| Crystal | System | Theory | Remark | Highest occupied level relative to that of the polar Pca2_1 film, aligned at the anions [eV] | Conduction band minimum relative to that of the polar Pca21 film (aligned at the anions) [eV] |
|---|---|---|---|---|---|
| HfO<sub>2</sub> + 12.5 at.% La (cation basis), orthorhombic Pbca, antipolar, with 3.12% of O sites empty to balance the dopant charge | polar-phase (001) in-plane lattice, ε<sub>∥</sub> = +2%, this phase in its lowest-energy epitaxial orientation, single quasirandom Hf<sub>28</sub>La<sub>4</sub>O<sub>62</sub> supercell | HSE06 on r²SCAN+rVV10 geometries | not checked against measurements; the polar phase is strongly distorted | 0.00 | 0.01 |
| substoichiometric polar Pca2_1 ZrO<sub>2</sub> with uncompensated oxygen vacancies occupying 1.56% of the O sublattice | epitaxially constrained to the polar phase's +2% biaxially strained (001) plane, in its own most stable orientation, Zr<sub>32</sub>O<sub>63</sub> cell | HSE06 on r²SCAN+rVV10 geometries | not checked against measurements | -0.03 | -0.02 |
| Hf<sub>0.5</sub>Zr<sub>0.5</sub>O<sub>2</sub> + 12.5 at.% Gd (cation basis), orthorhombic Pbca, antipolar, with 3.12% of O sites empty to balance the dopant charge | polar-phase (001) in-plane lattice, ε<sub>∥</sub> = 0%, this phase in its lowest-energy epitaxial orientation, single quasirandom Hf<sub>14</sub>Zr<sub>14</sub>Gd<sub>4</sub>O<sub>62</sub> supercell | HSE06 on r²SCAN+rVV10 geometries | not checked against measurements; 4f levels left out | -0.05 | -0.05 |
| monoclinic ZrO<sub>2</sub>, space group P21/c, doped with lutetium (6.25% of cation sites) and containing 1.56% compensating oxygen vacancies | polar-phase (001) in-plane lattice, ε<sub>∥</sub> = -2%, this phase in its lowest-energy epitaxial orientation, single quasirandom Zr<sub>30</sub>Lu<sub>2</sub>O<sub>63</sub> supercell | HSE06 on r²SCAN+rVV10 geometries | not checked against measurements | -0.16 | 0.10 |
| tetragonal (P42/nmc) HfO<sub>2</sub>:Gd with Gd at a cation-site fraction of 6.25% and compensating V_O at an O-site fraction of 1.56% | polar-phase (111) in-plane lattice, ε<sub>∥</sub> = -1%, this phase in its lowest-energy epitaxial orientation, single quasirandom Hf<sub>30</sub>Gd<sub>2</sub>O<sub>63</sub> supercell | HSE06 on r²SCAN+rVV10 geometries | not checked against measurements; the tetragonal cell is distorted, and is tetragonal only on average; 4f levels left out | -0.04 | 1.05 |
| monoclinic HfO<sub>2</sub>, space group P21/c, doped with erbium (6.25% of cation sites) and containing 1.56% compensating oxygen vacancies | polar-phase (111) in-plane lattice, ε<sub>∥</sub> = 0%, this phase in its lowest-energy epitaxial orientation, single quasirandom Hf<sub>30</sub>Er<sub>2</sub>O<sub>63</sub> supercell | HSE06 on r²SCAN+rVV10 geometries | not checked against measurements; the monoclinic phase is strongly distorted; 4f levels left out | -0.07 | 0.51 |
| Sc-substituted polar orthorhombic ZrO<sub>2</sub> with Sc on 12.5% of cation sites and 3.12% of the O sites vacant to compensate it | polar-phase (001) in-plane lattice, ε<sub>∥</sub> = 0%, this phase in its lowest-energy epitaxial orientation, single quasirandom Zr<sub>28</sub>Sc<sub>4</sub>O<sub>62</sub> supercell | HSE06 on r²SCAN+rVV10 geometries | not checked against measurements | 0.00 | 0.00 |
| Er-substituted polar orthorhombic Hf<sub>0.5</sub>Zr<sub>0.5</sub>O<sub>2</sub> with Er on 6.25% of cation sites and 1.56% of the O sites vacant to compensate it | polar-phase (001) in-plane lattice, ε<sub>∥</sub> = -2%, this phase in its lowest-energy epitaxial orientation, single quasirandom Hf<sub>15</sub>Zr<sub>15</sub>Er<sub>2</sub>O<sub>63</sub> supercell | HSE06 on r²SCAN+rVV10 geometries | not checked against measurements; 4f levels left out | -0.07 | -0.04 |
| HfO<sub>2</sub> + 6.25 at.% Y (cation basis), orthorhombic Pbca, antipolar, with 1.56% of O sites empty to balance the dopant charge | polar-phase (001) in-plane lattice, ε<sub>∥</sub> = -2%, this phase in its lowest-energy epitaxial orientation, single quasirandom Hf<sub>30</sub>Y<sub>2</sub>O<sub>63</sub> supercell | HSE06 on r²SCAN+rVV10 geometries | not checked against measurements | -0.16 | 0.39 |
| Gd-substituted polar orthorhombic HfO<sub>2</sub> with Gd on 12.5% of cation sites and 3.12% of the O sites vacant to compensate it | polar-phase (001) in-plane lattice, ε<sub>∥</sub> = +2%, this phase in its lowest-energy epitaxial orientation, single quasirandom Hf<sub>28</sub>Gd<sub>4</sub>O<sub>62</sub> supercell | HSE06 on r²SCAN+rVV10 geometries | not checked against measurements; 4f levels left out | -0.01 | 0.02 |
| monoclinic HfO<sub>2</sub>, space group P21/c, doped with scandium (6.25% of cation sites) and containing 1.56% compensating oxygen vacancies | polar-phase (111) in-plane lattice, ε<sub>∥</sub> = +1%, this phase in its lowest-energy epitaxial orientation, single quasirandom Hf<sub>30</sub>Sc<sub>2</sub>O<sub>63</sub> supercell | HSE06 on r²SCAN+rVV10 geometries | not checked against measurements | -0.21 | -0.13 |
| tetragonal (P42/nmc) HfO<sub>2</sub> co-doped with 6.25 at.% Y and 6.25 at.% Nb (cation basis) | polar-phase (001) in-plane lattice, ε<sub>∥</sub> = -2%, this phase in its lowest-energy epitaxial orientation, single quasirandom Hf<sub>28</sub>Y<sub>2</sub>Nb<sub>2</sub>O<sub>64</sub> supercell | HSE06 on r²SCAN+rVV10 geometries | not checked against measurements; the tetragonal cell is distorted, and is tetragonal only on average | -0.13 | 0.08 |
| tetragonal (P42/nmc) Hf<sub>0.5</sub>Zr<sub>0.5</sub>O<sub>2</sub>:Zn with Zn at a cation-site fraction of 3.12% and compensating V_O at an O-site fraction of 1.56% | polar-phase (111) in-plane lattice, ε<sub>∥</sub> = 0%, this phase in its lowest-energy epitaxial orientation, single quasirandom Zr<sub>16</sub>Hf<sub>15</sub>ZnO<sub>63</sub> supercell | HSE06 on r²SCAN+rVV10 geometries | not checked against measurements | -0.18 | 0.39 |
| tetragonal (P42/nmc) HfO<sub>2</sub>:Lu with Lu at a cation-site fraction of 6.25% and compensating V_O at an O-site fraction of 1.56% | polar-phase (111) in-plane lattice, ε<sub>∥</sub> = 0%, this phase in its lowest-energy epitaxial orientation, single quasirandom Hf<sub>30</sub>Lu<sub>2</sub>O<sub>63</sub> supercell | HSE06 on r²SCAN+rVV10 geometries | not checked against measurements | -0.05 | 1.03 |
| tetragonal (P42/nmc) Hf0.5Zr0.5O2 with uncompensated vacancies on 3.12% of the O sites | clamped to the polar phase's (001) plane at -2% biaxial strain, in its own lowest orientation, one quasi-random Hf16Zr16O62 cell | HSE06 on r²SCAN+rVV10 geometries | not checked against measurements | 0.50 | 0.01 |
| Sr-substituted polar orthorhombic Hf<sub>0.5</sub>Zr<sub>0.5</sub>O<sub>2</sub> with Sr on 3.12% of cation sites and 1.56% of the O sites vacant to compensate it | polar-phase (001) in-plane lattice, ε<sub>∥</sub> = +2%, this phase in its lowest-energy epitaxial orientation, single quasirandom Zr<sub>16</sub>Hf<sub>15</sub>SrO<sub>63</sub> supercell | HSE06 on r²SCAN+rVV10 geometries | not checked against measurements | -0.06 | 0.09 |